Simulation summary

We ran HISS on an In dangling bond (backed by two P and one O) near the interface of Al2O3 on In-terminated InP(001) (0.4 Å into the InP from interface 2, the lower cation-terminated (001) face of InP against Al2O3, total charge 0, reaction: In• + NH3 → In-NH2 + H) (remark: one path at one site in one model; the released atom ends up bonded, not free; not checked against measurements) and found that its ETS − E(DB⁰) − E(NH₃, gas) is 1.61 eV and its formation energy of the final state from the neutral dangling bond and gas-phase NH₃ is 0.70 eV.
We ran rev-vdW-DF2//r2SCAN+rVV10 on the etch step CF3I(g) → CF3 (on 1 Ga) + I (on 1 Ga), where the CF3 is held only through its F, with no bond from its C to the surface (CF3I breaking its C-I bond) on (101̄0) face of GaN with no preadsorbed species (0.99 nm² cell) (remark: not checked against measurements; a far lower form of the product probably exists) and found that its reverse barrier height is -0.05 eV.
We ran r2SCAN on fcc Cu Σ9 (114)[11̄0] symmetrical tilt grain boundary with Pd impurity (substituting on the most compressed Cu site, one solute atom per 1.08 nm²) (remark: this method missed its lab check) and found that its solute segregation energy, referenced to a substitutional site in bulk Cu (negative values favour segregation) is 0.06 eV.
When the reaction AlH(CH3)2* → AlH(CH3)* + CH3* on Al-terminated θ-CuAl2(001) precovered with 6.8 I per nm² (1.46 nm² cell) is calculated with RPBE//rev-vdW-DF2 (remark: the surface itself rearranges; it binds differently on the clean surface), the transition-state energy relative to that on the clean surface, both referenced to the gas phase is 1.91 eV.
We ran rev-vdW-DF2//r2SCAN+rVV10 on the etch reaction LaCl3(s) + HCOOH(g) → LaCl2(HCOO)(g) + HCl(g) of bulk solid LaCl₃ (space group P63/m) (remark: only r2SCAN+rVV10 has a lab check's verdict) and found that its ΔE_rxn per atom removed (overall reaction) is 2.95 eV.
We ran r2SCAN on HSE06 geometries on the point defect Fe_{Al} in wurtzite aluminum nitride (charge +1, spin 2, about C3v symmetry, nucleus: Al with 4 N at 1.88 to 1.94 Å, 3.06 Å from the atom with the most spin, mean of 3 alike) (remark: the isotropic part lacks core polarization) and found that its a_iso(²⁷Al) is 2.47 MHz and its ²⁷Al dipolar hyperfine coupling b (A∥ = a_iso + 2b) is 0.68 MHz.
We ran PBEsol on HSE06 geometries on the point defect Pb_{Zr} in monoclinic zirconia (charge +1, spin 1/2, about C1 symmetry, nucleus: Zr with 7 O at 2.08 to 2.23 Å, 2.08 Å from the atom with the most spin) (remark: the isotropic part lacks core polarization) and found that its ⁹¹Zr anisotropic hyperfine coupling constant b (A∥ = a + 2b) is -0.40 MHz.
When an O atom (neighbours Ga at 1.89 Å (which has 3 O), Zn at 1.93 Å (4 O), In at 2.11 Å (5 O); 3.18 Å from the defect) at an O vacancy (charge 0; the missing O was bonded to 2 In, 1 Ga and 1 Zn; nearest metals Zn at 1.7 Å, Ga at 1.7 Å, In at 2.6 Å, In at 3.0 Å and In at 3.7 Å) in amorphous In-Ga-Zn oxide (In:Ga:Zn = 3:2:1) (1 eV broadening, energy scale calibrated to ZnO's measured peak) is calculated with LAK with a full core hole on r2SCAN geometries (remark: such values missed their lab check; a learned potential made the glass), the photon energy at which the O K-edge absorption cross section first reaches 0.25 Mb is 530.95 eV, the centre of gravity of the oxygen K-edge X-ray absorption spectrum over 528–548 eV is 538.54 eV, the O K-edge XAS peak position (1st of 5 peaks) is 532.9 eV, the energy of the 2nd of 5 maxima in the oxygen K-edge X-ray absorption spectrum is 535.3 eV, the photon energy at the 3rd of 5 O K-edge absorption maxima is 537.5 eV and the oxygen K-edge absorption peak energy (4th of 5 peaks) is 539.1 eV.
When the conversion of surface-bound SiH₄ to surface-bound SiH₃ and one H adatom on Mo(110) with acac preadsorbed at an areal density of 1.7 nm⁻² (1.75 nm² cell, acac: acetylacetonate) is calculated with r2SCAN+rVV10//rev-vdW-DF2 (remark: the same calculation in rev-vdW-DF2 missed its lab check on clean surfaces' barriers; an adsorbed state may be short-lived; the search may have missed a lower arrangement of the layer; no saddle, as the path falls straight to the products), the highest energy on the proposed pathway, referenced to products adsorbed on separate slabs is 0.71 eV.
When a S_{Si}-S_{Si} pair in diamond cubic silicon (net spin 0 μB at charge +2 and 1 μB at charge +1) is calculated with r2SCAN (remark: depends on the cell's size), the configuration coordinate displacement ΔQ for the +2/+1 transition is 0.52 amu^½ Å and the max. atomic displacement, +2/+1 is 0.02 Å.
When the point defect W_{Ga} in IGZO (space group P2/m, monoclinic) (Ga and Zn ordered in rows, charge +1, spin 1, about Cs symmetry, nucleus: Zn with 4 O at 1.95 to 2.03 Å, 3.24 Å from the atom with the most spin, mean of 2 alike) is calculated with r2SCAN on HSE06 geometries, the net unpaired spin inside the atomic Voronoi polyhedron is 0.006 electrons.
We ran RPBE//rev-vdW-DF2 on Ru(CH2CHCH2)2(cod) adsorbed on Ru(0001) precovered with 7.5 CO per nm² (1.59 nm² cell, cod: 1,5-cyclooctadiene) (remark: the same calculation in rev-vdW-DF2 missed its lab check on clean surfaces) and found that its adsorption energy ΔE_ads (exothermic negative) is 1.76 eV.
We ran r2SCAN on ceria (space group Fm3̄m, cubic) (fluorite-type structure, in tension along [100], other stresses relaxed) (remark: run without spin, though a magnetic state lies lower at the highest stress; past the first instability in r2SCAN) and found that its strain energy at 37.5% tensile strain is 1335.6 meV/atom, its strain energy at 40% tensile strain is 1482.7 meV/atom, its strain energy at 42.5% tensile strain is 1632.4 meV/atom, its strain energy at 45% tensile strain is 1784.1 meV/atom, its strain energy at 47.5% tensile strain is 1937.1 meV/atom and its strain energy at 50% tensile strain is 2090.6 meV/atom.
We ran RPBE on r2SCAN geometries on the point defect Rh_{Nb} in niobium trialuminide (space group I4/mmm, tetragonal) (remark: not checked against measurements) and found that its Rh impurity formation energy, referenced to bulk Rh and bulk Nb is 0.08 eV.
We ran HSE06 on Ti on Hf's site in HfSiO4 (space group I41/amd) (net spin 1 μB at charge -1 and 2 μB at charge -2) (remark: such energies were too low in their lab check) and found that its vertical photoionisation energy for electron release from charge state -2 is 2.04 eV and its photon energy of vertical emission on hole capture at charge -2, if radiative is 5.20 eV.
We ran rev-vdW-DF2//r2SCAN+rVV10 on the etch step *HfCl + HCl(g) → *HfCl-Cl + H (on 1 O), where Cl is shared with Hf (HCl splitting its H-Cl bond; once the site has reacted with 1 HCl) on clean monoclinic HfO₂(1̄11) surface (1.31 nm² cell) (remark: not checked against measurements) and found that its adsorption energy before reaction (negative if bound) is -0.69 eV.
We ran r2SCAN on an O vacancy with 2 N in place of 2 O beside it near the interface of HfO2 on Si(001) (0.3 Å into the amorphous HfO2 from interface 1, the upper (001) face of Si against HfO2) (remark: one site in one model; shallow levels aren't counted; the defect moves or rebonds away from this site; includes a wider rearrangement of the stack) and found that its q for all EF within the Si band gap is 0.00 e.
We ran r2SCAN on trinickel silicide (space group Pm3̄m, cubic) (L12 structure, in tension along [100], other stresses relaxed) (remark: run without spin, though a magnetic state lies lower at the highest stress) and found that its strain energy at 1% tensile strain is 0.9 meV/atom and its strain energy at 2.5% tensile strain is 4.8 meV/atom.
We ran PBEsol on the band of the umbrella of CH3 bonded to N (mixed with the antisymmetric deformation of CH3 bonded to N; 7 modes per cell) at the reacting site after the step Mg-O-H* + Hf(NMe2)4 → Mg-O-Hf(NMe2)3* + HNMe2 (earlier: MgCp2 binds at O-H and loses Cp as CpH, then H2O replaces the grafted group's Cp with OH, releasing CpH) on SiO₂(101) (α-cristobalite, 4.9 single silanols/nm²) (1.6 nm² cell) (remark: not checked against measurements; the product may have lower forms) and found that its surface-normal component of the infrared intensity per cell is 2.5 km/mol.
We ran HSE06 ΔSCF on r2SCAN+rVV10 geometries on a C atom (in C7H12NOZr; bonded to H, 2 C and Zr; one of 5 alike) of the adsorbed product of the step O-Zr(C5H5)(NMe2)2* + H2O → O-Zr(C5H5)(NMe2)(OH)* + HNMe2 (earlier: ZrCp(NMe2)3 binds at O-H and loses NMe2 as HNMe2) on hydroxylated (0001) surface of hexagonal La₂O₃ with 10.0 OH groups per nm² (coverage 0.83 per nm²) (remark: not checked against measurements; one of several forms of this termination; the surface is metastable, as it has a lower form; the product may have lower forms; a little less sure, as it converged slowly) and found that its C 1s ΔBE relative to C bonded to H, 2 C and Zr in gaseous CpZr(NMe2)3 is -1.74 eV.
When the reaction MoO(NH)Cl3* → MoOCl3* + NH* on Mo/N-terminated β-Mo2N(001) is calculated with harmonic transition-state theory on RPBE//rev-vdW-DF2, the log10(k_rev/s⁻¹) at 300 °C, per site at unit coverages is 0.8.
We ran r2SCAN on the 12 non-hydroxyl O atoms (those within 4 Å of the defect) at interstitial H (charge -1; as a hydroxyl; nearest metals Zn at 2.3 Å, Zn at 2.4 Å, In at 2.8 Å, Zn at 3.0 Å and In at 3.0 Å) in a-InZnO (In:Zn = 1:2) (remark: not checked against measurements; a learned potential made the glass; it may ionize in a larger cell; metals trap two of the electrons, and in HSE06 such forms are almost never as stable as charge +1; without the cell's charged background, about 0.2 eV higher per unit of positive charge) and found that its site-averaged initial-state O 1s CLBE shift relative to the same sites without the defect is 0.02 eV.
When the etch step (*N)2(*NH)SiF + HF(g) + H2O(g) → (*N)(*NH)SiF2 + *NH + H2O(g) (HF breaking the Si-N back bond (to *N), with H2O as the proton's relay) on β-Si3N4(0001) with 6.0 NH2 and 6.0 NH per nm² (1.50 nm² cell) is calculated with rev-vdW-DF2//r2SCAN+rVV10 (remark: r2SCAN+rVV10 missed its lab check on barriers; a barrierless path may exist; a higher saddle may lie on the way; the saddle covers only a later part of the step), the activation energy from the adsorbed state is 1.27 eV and the energy of the transition state relative to the isolated reactants is -0.02 eV.
We ran r2SCAN+rVV10 on an m-ZrO₂ (001) slab in vacuum (P21/c, 6 cation layers) (2×1 cell, bare, doped with 1 Al for Zr and 1 interstitial H per 54 Å² cell, dopants in the second cation layer) (remark: not checked against measurements) and found that its effective coordination number averaged over Al sites is 5.6, its avg. bond length (Al) is 1.914 Å, its average Bader charge of Al is 2.52 e, its shortest d(Al–H) is 2.37 Å and its average change in bond vectors far from the dopants is 0.02 Å.
We ran HSE06 on the point defect Nᵢ in c-indium oxide (net spin 2 μB at charge +1 and 1 μB at charge 0) (remark: such energies were too low in their lab check) and found that its vertical photoionisation energy for electron release from charge state 0 is 1.53 eV.
We ran rev-vdW-DF2 on SiCl on Rh(100) (1.16 nm² cell) and found that its work function at a coverage of 0.9 per nm² is 5.55 eV, its adsorbate Bader charge, averaged over the adlayer, at 0.9 adsorbates/nm² is 0.59 e, its work function at a coverage of 6.9 per nm² is 5.76 eV, its adsorbate Bader charge, averaged over the adlayer, at 6.9 adsorbates/nm² is 0.66 e, its work function at a coverage of 7.7 per nm² is 5.67 eV and its adsorbate Bader charge, averaged over the adlayer, at 7.7 adsorbates/nm² is 0.70 e.
When the aqueous reaction H2O + Si(OH)3(SiH2PH2) → Si(OH)4 + SiH3(PH2) (undissociated molecules at 1 mol/L in pure water, no explicit solvent) is calculated with DLPNO-CCSD(T)/CBS//B3LYP-D4 plus ωB97M-V/SMD solvation (remark: checked against only a few measurements), the free energy of reaction ΔGr (T = 25 °C) is -123.5 kJ mol⁻¹.
We ran HISS on chlorine incorporated in place of oxygen in an amorphous oxide of In, Ga and Zn in the atomic ratio 2:1:2 (at an O site originally bonded to Zn at 1.88 Å, Ga at 2.07 Å, In at 2.16 Å, In at 2.34 Å) (remark: a learned potential made the glass; not checked against measurements; one site in one model; one of its charges may have a lower form; includes a lasting rearrangement of the glass) and found that its transition level ε(+/-) measured down from the CBM is -0.36 eV.
We ran rev-vdW-DF2 on an ordered monolayer of the alkyne C8H6 (R-C≡CH → RCC* + ½ H2, R = phenyl) on unfunctionalized NiAl(110) (3.46 molecules per nm², 2 per cell) and found that its mean count of surface attachment bonds is 5 per molecule, its mean bonding distance between carbon in the molecule and nickel in the surface is 1.98 Å and its mean bonding distance between carbon in the molecule and aluminum in the surface is 2.28 Å.
We ran rev-vdW-DF2 on an ordered monolayer of the amine C18H39N (R-NH2 → RNH2*, R = octadecyl) on pristine (010) surface of β-Ga₂O₃ (1.46 molecules per nm², 1 per cell) (remark: this kind of calculation missed its lab check; such changes were mostly too negative) and found that its vacuum level shift ΔE_vac on coating, excluding band bending is -1.02 eV.
We ran r2SCAN ΔSCF on r2SCAN+rVV10 geometries on a C atom (in C6MoO5; bonded to O and Mo; one of 5 alike) of reacted Mo(CO)6 (split into C6MoO5 (on Al) and O (on Al)) on pristine aluminum (111) substrate (coverage 0.91 per nm²) (remark: not checked against measurements; other products may be lower) and found that its C 1s core-level shift (work function of the adsorbate-free surface added) with respect to C bound to O and Mo in gaseous molybdenum hexacarbonyl is -3.20 eV, its initial-state part of the C 1s shift (relative to C bonded to O and Mo in gaseous hexacarbonylmolybdenum, after adding the adsorbate-free surface's work function) is -0.98 eV and its final-state (screening) part of the C 1s shift (relative to C bonded to O and Mo in gaseous hexacarbonylmolybdenum, after adding the adsorbate-free surface's work function) is -2.22 eV.
When the elementary step CCH₂CHCCCHCHC* + * → CCHCHCCCHCHC* + H* on Ir(100) is calculated with rev-vdW-DF2 (remark: not checked against measurements), the ΔE of reaction with adsorbates at infinite separation is -0.18 eV.